r²SCAN gives ZnRu2O5 (Cmcm) a ρ of 6.04 g/cm3, a formation energy with respect to competing phases of 209 meV per atom and a cohesive energy (E_coh) of 4.63 eV per atom.